formula & symmetry & case & method & result \\
\hline
ZrAuAl & P6$_{3}$/mmc & +3% uniaxial strain along [11-20], other dimensions held & HSEsol & frequency of the lowest Γ-point optical mode (negative values denote imaginary frequencies) -117.8 cm-1 \\
TaAu & Cmme & - & SG4 & formation energy per atom -0.12 eV per atom \\